Calculated properties

Within r²SCAN with HSE06's shift, amorphous As31Se38Te31 (remark: a learned potential made the glass; this method failed a lab check: Tauc gap, between like materials) is found to have a computed Tauc gap of 0.940 eV.
Within r²SCAN with HSE06's shift, glassy La2O3–Bi2O3–TeO2 (28.4 mol% La2O3, 20.9 mol% Bi2O3, 50.7 mol% TeO2) (remark: a learned potential made the glass) is found to have a refractive index at a wavelength of 633 nm of 2.139.
Within r²SCAN+rVV10, glassy Te89Se6Ge5 (remark: a learned potential made the glass) is found to have a material density of 5.605 g/cm3, a Young modulus of 18.3 GPa, an average CN of 2.29, an average distance between bonded atoms of 2.782 Å and a formation energy of 0.103 eV/atom.
amorphous Si54Al30B16 oxynitride with 44% N was studied in r²SCAN+rVV10 (remark: a learned potential made the glass), where its material density equals 2.672 g/cm3, its Young modulus equals 133 GPa, its avg. CN of cations equals 3.84, its average distance between bonded atoms equals 1.699 Å and its formation energy equals -2.04 eV/atom.
glassy La2O3–SrO (39.9 mol% La2O3, 60.1 mol% SrO) was studied in r²SCAN with HSE06's shift (remark: a learned potential made the glass), where its computed Tauc gap equals 4.35 eV and its refractive index at a wavelength of 633 nm equals 1.965.
amorphous La61Ti39 oxide was studied in r²SCAN+rVV10 (remark: a learned potential made the glass), where its material density equals 5.553 g/cm3, its Young modulus equals 93.5 GPa, its avg. CN of cations equals 6.48, its average distance between bonded atoms equals 2.316 Å and its formation energy equals -3.64 eV/atom.
Within a learned potential, glassy Te76Ge24 is found to have a mass density ρm of 5.338 g/cm3, an atomic number density of 28.10 atoms/nm³ and a mean coordination number (MCN) of 2.637.
glassy SnO2–In2O3–SiO2 (64.7 mol% SnO2, 15.6 mol% In2O3, 19.7 mol% SiO2) was studied in r²SCAN+rVV10 (remark: a learned potential made the glass), where its material density equals 5.964 g/cm3, its Young modulus equals 118 GPa, its avg. CN of cations equals 5.49, its average distance between bonded atoms equals 2.038 Å and its formation energy equals -1.95 eV/atom.